DFT results

(010)-oriented Ba6SiGeI4 surface (space group Fdd2, #43), 3.6 Å film; SevenNet-0 (machine-learned potential); E_surf 0.2 J/m2
(100)-oriented GeSc2Te4 surface (space group I-4m2, #119), 5.8 Å film; MACE-MPA-0 (machine-learned potential); E_surf 0.1 J/m2
(001)-oriented β-iron monoboride surface, 8.0 Å film; DFT-PBE; E_surf 2.7 J/m2
PdPtSbSn (space group P3m1), (11-20) surface, 6.2 Å film; DFT-PBEsol; E_surf 1.1 J/m2